compound; space group; theory; remark; ΔH_mix relative to MgC2 (P42/mnm) and BeC2 (P42/mnm) [meV/atom]
MgBeC4; Cmmm; HSE06; doubtful: it includes the strain energy of another functional's geometry; 4.968
Mg3BeC8; #71; rVV10; doubtful: the cell and its end members may not have kept one structure; 71.51